First-principles data

With GGA-PBEsol, we obtain for the band of the symmetric B-Cl stretch of Cl bonded to B (mixed with the skeletal bend at B bonded to two Cl and O; motion of the slab's own bonds; one mode per cell) at the reacting site after the step O-H* + BCl3 → O-BCl2* + HCl on SiO2(101) (α-cristobalite, 4.9 single silanols/nm²) (supercell cross-section 1.6 nm²) (remark: not checked against measurements; the product may have lower forms; less sure, as it couples to atoms that were held) an out-of-plane IR intensity per cell of 21 km/mol.